DFT results

* GeSiTe3 in R-3, rhombohedral: DFT-HSE06 calculated energy band gap 0.00 eV
* Sn13O10F6 in C2/c, monoclinic: DFT-r2SCAN calculated energy band gap 2.48 eV
* Ba2MgGe2O7 in P-421m, tetragonal: r2SCAN+rVV10 average volume per atom 16.1 Å³/atom
* YSc2Mg2 in Cmcm, orthorhombic: DFT-r2SCAN (remark: the magnetic order is undecided) maximum local magnetic moment 0.29 Bohr magnetons, spontaneous magnetization 0.12 T, absolute spin polarisation at the Fermi level 6 %, E(lowest non-FM order) − E(FM) 0.0 meV per magnetic atom
* beta-InSe in P63/mmc, hexagonal, copper in an interstitial position: the study of a defect (r2SCAN+rVV10, against HSE06's band edges) formation energy of the defect with the Fermi level at mid-gap, under growth conditions that favour it 1.14 eV, midgap interstitial formation energy E_form relative to the elemental phase 1.14 eV
* Pd6Pt3Ga in P21/m, monoclinic: DFT-r2SCAN average volume per atom 14.9 Å³/atom
* Ca2Ti3O8(1 0 0) surface in C2/m, monoclinic, atoms: as cut, against: water: r2SCAN+rVV10 ionization potential (semilocal DFT) 2.07 eV, CBM depth below vacuum (semi-local functional) -1.17 eV
* Cd(C4H3O2N2)Cl·H2O in P21/c: r2SCAN+rVV10 bulk modulus 28 GPa
* Ca3Cu12CdSn16O48 in Fm-3: DFT-HSE06 E_form -1.47 eV per atom
* aragonite CaCO3 in Pnma, orthorhombic: DFT-r2SCAN modulus of elasticity in shear 39 GPa, E-modulus 99 GPa [measured: shear modulus 38.5 GPa (aragonite, 298 K, Voigt-Reuss-Hill average), Young's modulus 92.6 GPa (aragonite)]
* Y6Co2In in Immm, orthorhombic: r2SCAN+rVV10 E_form -0.23 eV per atom
* Cs2WF7 in C2/c, monoclinic: r2SCAN+U bulk modulus 16 GPa
* MnRh4 in I4/m: DFT-r2SCAN bulk modulus 229 GPa
* ScTaO4 in P21/c, monoclinic: DFT-r2SCAN energy barrier for small-polaron hopping of holes 0.44 eV
* TlSbF6 in R-3m, rhombohedral: r2SCAN+U modulus of elasticity in shear 8 GPa, E-modulus 20 GPa
* SrLa7Ti8Sb8O48 in C2, monoclinic: r2SCANh average volume per atom 13.6 Å³/atom
* Be15AlSi16As32 in I-4, tetragonal: DFT-r2SCAN modulus of elasticity in shear 55 GPa, E-modulus 134 GPa
* Ni2ZnB in C2/m: r2SCAN+rVV10 modulus of elasticity in shear 76 GPa, E-modulus 203 GPa
* Sc3AlN2 in P63/mmc, hexagonal: DFT-r2SCAN modulus of elasticity in shear 100 GPa, E-modulus 241 GPa
* AgInSiSe4 in I-4, (301) surface: r2SCAN+rVV10 surface energy σ 0.52 J/m2
* Pd3Se(1 0 1) surface in Cmcm, orthorhombic: DFT-r2SCAN surface energy σ 0.90 J/m2
* BaPd3Cu2 in P6/mmm, (21-30) surface: DFT-PBEsol work function φ 3.56 eV
* Ca4CdSe5 in R3m: r2SCAN+rVV10 bulk modulus 38 GPa
* Mg3CdTe4 in P-4m2, tetragonal, cobalt-for-cadmium substitution: the study of a defect in HSE06 (in r2SCAN+rVV10's lattice) defect acceptor charge transition level (CTL) relative to E_V from the HSE06 hybrid functional 2.26 eV, deepest defect level from the nearest band edge (HSE06) 0.51 eV